antiperovskite Ti3InC (Pm-3m): calculated and measured properties

### Lattice constant a
| source | value | notes |
|---|---|---|
| PBEsol | 4.2 Å | calculated |
| expt. | 4.199 Å | perovskite |
| expt. | 4.207 Å | perovskite, carbon content approximate |